DFT results

CuNi₃ [R-3m], (10-14) face, CuNi3-terminated, with CuNi3 beneath by r²SCAN => work function Φ 4.87 eV
BaGe₂Mg₂ [I4/mmm], dilute Rh solute by r²SCAN (remark: it replaces Ge; with a chemical potential of -0.59 eV for the replaced atom) => solution energy relative to the elemental solute -0.46 eV
HgScSmTl [F-43m] by r²SCAN => abs(ms) on Sm (SOC, no 4f moments) 0.15 Bohr magnetons, abs(ms) on Sc (SOC, no 4f moments) 0.40 Bohr magnetons, net non-4f spin moment including spin–orbit interaction 0.88 μB per formula unit
Nb₀.₂₅W₀.₇₅ [Im-3m], random alloy by r²SCAN => average first-neighbour W–W interatomic distance 2.76 Å, average W–Nb nearest-neighbor distance 2.78 Å, average first-neighbour Nb–Nb interatomic distance 2.79 Å
FeCuSb [P4/nmm], (100) surface, ending in half a plane of FeCuSb over FeCuSb by r²SCAN => work function Φ 4.42 eV
BiClP [C2/m] by r2SCAN+rVV10 => V/N 26.5 A^3/atom
BLa₃N₂O₃ [Pnma], missing boron atom (v(B)), growth conditions most conducive to defect formation by r2SCAN with HSE06 band edges => formation energy with the Fermi level at midgap 3.23 eV
ClDyMoO₄ [C2/m], chlorine vacancy hopping, ion charge: -1, path: the easiest that leads in all three directions by r2SCAN on a learned potential's paths => migration barrier Em for 3D percolation 1.93 eV
β-Ga₂O₃, Nᵢ diffusion, q=+1, unpaired electrons: 2 by HSE (remark: If the spin changes on the way, to 0 unpaired electrons, the barrier in r2SCAN could be as low as 1.16 eV, or lower if opposite spins part; If the spin changes on the way, to 0 unpaired electrons, the barrier in HSE06 could be as low as 1.17 eV, or lower if opposite spins part; In r2SCAN, in the smaller cell, this record's own spin lies at only 1.11 eV at the highest saddle of the path with 0 unpaired electrons; this method missed its lab check) => migration energy Em parallel to [0 1 0] 2.11 eV
β-N₄Si₃, Snᵢ diffusion, q=+2 by RPA+ on r2SCAN's orbitals (remark: this method missed its lab check) => migration energy Em parallel to [0 0 1] 0.08 eV
AsRuSb [Pmn2₁], (010) face, Sb-terminated, with Ru beneath by r²SCAN => out-of-plane displacement of outer antimony atoms (positive away from the slab centre) 0.09 Å
C₅H₆O₆U [P2₁/c], (010) face, H-terminated, with H, H, HC (out of H₃C), O, O (out of CO), half a plane of C, half a plane of C, half a plane of C, C (out of CO), 2 H (out of H₃C), 2 O and O beneath, from the bulk band edges by HSE => IP 8.04 eV
MgHgZn2S4 [I-42m], Fe on Mg's site, in the growth that favours it most by r2SCAN with HSE06 band edges => formation energy with the Fermi level at midgap 0.16 eV
CCaN₂ [R-3m], silicon-on-nitrogen substitution (Si(N)) by r2SCAN with HSE06 band edges (remark: further charges may be stable) => transition level (3+/+) above Ev 1.47 eV, transition level (3+/+) below Ec 3.35 eV, acceptor ionization energy (0/-) 2.94 eV, acceptor level (0/-) below Ec 1.88 eV
NZn₃Zr₃ [Fd-3m], neutral missing zinc atom (v(Zn)), in the zinc-rich limit, 32e position at fractional coordinates 0.21, 0.21, 0.21 by r²SCAN => ΔEf 2.24 eV
Ca₃O₆Te [P2₁/c], neutral missing calcium atom (v(Ca)), 2a position, fractional coordinates 0, 0, 0, calcium-rich environment by r²SCAN => ΔEf 9.94 eV
rhombohedral Ca3SiO5 [R3m], Ca vacancy, site 9b at 0.17 0.83 0.78 by r2SCAN with HSE06 band edges (remark: The perfect crystal gains by a distortion that a defect or a carrier set off in another calculation, so it is probably unstable at 0 K, and these numbers are for the undistorted form) => 300 K emission peak width (FWHM) for capture of a CBM electron by the -1 charge state 0.71 eV
Ge₂N₆Sr₅ [C2/c], (110) face, N-terminated, with Sr, GeN, Sr, N and Sr beneath, from the bulk band edges by r²SCAN => IP 2.72 eV
Li₄O₅Se [C2/c], oxygen interstitial (Oᵢ), growth conditions most conducive to defect formation by r2SCAN with HSE06 band edges => charge-state +2 formation energy (EF at the VB maximum) 1.03 eV, charge-state +1 formation energy (EF at the VB maximum) 1.37 eV, charge-state 0 formation energy (EF at the VB maximum) 2.87 eV, charge-state -1 formation energy (EF at the VB maximum) 5.79 eV, charge-state -2 formation energy (EF at the VB maximum) 8.78 eV
AgBi2Se3Cl [P21/m], Cl vacancy by r2SCAN+rVV10 with HSE06 band edges => donor level (+/0) above Ev 1.10 eV, donor ionization energy (+/0) 0.00 eV
La5P4Se [Immm], (011) surface, ending in half a plane of Se over La by r2SCAN+rVV10 => surface energy σ 1.06 J/m2
C49 HfSi2 [Cmcm], dilute Ga solute by r²SCAN (remark: it replaces Si) => solution enthalpy at the solid solubility limit -0.18 eV, solute-induced volume change 1.7 Å³ per solute atom
AlB2-type B₂Sc [P6/mmm], dilute Cu solute by r²SCAN (remark: it replaces Sc) => solution enthalpy at the solid solubility limit 1.05 eV, solute-induced volume change -4.7 Å³ per solute atom
beta-Li₂O₃Ti [C2/c], (001) face, terminated by half a plane of Li, with 3 O beneath, from the bulk band edges by HSE => EA 0.27 eV
baddeleyite-type HfO₂, complex of a fluorine interstitial defect and a carbon-on-oxygen substitution (Fᵢ–C(O)) by r²SCAN (remark: C_O–F_i(+3) can rearrange into a lower defect; C_O–F_i can rearrange into a lower defect) => metastable triple donor level (3+/2+) above Ev 2.04 eV
perovskite BaZrS3 [Pnma], Pr on Ba's site by r2SCAN+rVV10 with HSE06 band edges (remark: 4f levels left out) => donor level (+/0) above Ev 1.81 eV, donor ionization energy (+/0) 0.00 eV
Ca₂SrTe₃ [Immm], missing calcium atom (v(Ca)), growth conditions most conducive to defect formation by r2SCAN+rVV10 with HSE06 band edges => charge-state +2 formation energy (EF at the VB maximum) 1.72 eV, charge-state -1 formation energy (EF at the VB maximum) 2.55 eV, charge-state -2 formation energy (EF at the VB maximum) 3.10 eV
Co2Ta9S6 [P-62m], dilute N solute on S's site by r²SCAN => solution enthalpy at the solid solubility limit 1.17 eV, solute-induced volume change -8.9 Å³ per solute atom
BiO₄Y [P2/c], zirconium-on-yttrium substitution (Zr(Y)), in equilibrium with the competing phases the host would decompose into by r2SCAN with HSE06 band edges (remark: further charges may be stable) => formation energy with the Fermi level at midgap -0.32 eV
ordered Cd₀.₅Zn₀.₅S [P-4m2], sulfur-on-zinc antisite defect (S(Zn)) by r2SCAN with HSE06 band edges => spectral width of the emission at T = 300 K (h⁺ capture, initial q = -1) 0.56 eV
Y4N2S3 [Pnnm], Y vacancy, site 4g at 0.28 0.16 0 by r2SCAN with HSE06 band edges => zero-phonon line (ZPL) for electron capture at q = 0 1.11 eV, Franck–Condon relaxation energy on electron trapping by the 0 charge state 0.71 eV, average phonon energy for electron capture in charge state 0 47 meV, lower bound to the Huang-Rhys S factor for electron capture at a centre in charge state 0 15.0, classical energy barrier to non-radiative electron capture by the defect in charge state 0 0.06 eV
BMn₃O₅ [Pbam], (001) face, Mn₃O₆B₂-terminated, with Mn₃O₄ beneath, from the bulk band edges by r2SCAN+U => EA 4.10 eV